| formula | symmetry | theory | softest optical mode frequency at q = 0 (negative if unstable) [cm-1] |
|---|---|---|---|
| Ni₂SiTi | Fm3̄m | optB88-vdW | 109.5 |